Compound, Space group, Case, Method, Remark, Solute-vacancy binding energy (positive if they attract) [eV]
ZrB2, "P6/mmm, No. 191", "W diffusing by the vacancy mechanism, Zr-site substitutional–vacancy pair, vacancy also on the Zr site", optB86b-vdW on r2SCAN geometries, not checked against measurements; may not be converged with the cell's size, 0.67